Task: estimate the r²SCAN result for TiCu2Al [F-43m] (lattice parameters set to TiCu2Ga values).
Answer: density of states within about 0.2 eV of the Fermi energy 0.543 states/eV per atom, ⟨v_F⟩ 3.554 10⁵ m/s, orientationally averaged unscreened plasma frequency 4.139 eV and orientationally averaged ρλ figure of merit 11.51 10⁻¹⁶ Ω m²